First-principles data

Compound, System, Theory, Remark, Result
"slab model of the orthorhombic Pca21 ZrO2 (001) surface (free-standing, 6 cation layers)", "bulk P ∥ c, 1 NH3/face taken up in a 27 Å² cell, P+ and P− faces as cut", r²SCAN+rVV10, "not checked against measurements; the film left that phase as it relaxed, and what it became depends on the search; rough, as the bare film leaves this phase", ΔE per adsorbed NH3 with respect to the clean film (negative when adsorption is favored) -1.397 eV
"slab model of the orthorhombic Pca21 HfO2 (011) surface (free-standing, 8 cation layers)", "polar along c, each face carrying 2 × 2 F in place of 2 O per 37 Å²", PBEsol on r²SCAN+rVV10 geometries, "not checked against measurements; includes the effect of the field from its faces' net charge; rough, as the bare film leaves this phase", "ΔE per O → 2 F exchange vs. the bare slab (HF in, H2O out, negative if favorable) -1.787 eV"